Computed values

[PBEsol on HSE06 geometries] 4H-SiC in No. 186, H–H complex (H_i–H_i), 4H polytype, charge -1, spin 1/2, about C1 symmetry, nucleus: C with 4 Si at 1.88 to 1.95 Å and 1 H at 2.10 Å, 2.1 Å from the atom with the most spin (remark: this charge is never the stable one): ¹³C isotropic hyperfine parameter a_iso = 21.1 MHz, ¹³C anisotropic hyperfine parameter b (A∥ = a + 2b) = 3.80 MHz, Voronoi atomic spin population ρ = 0.037 electrons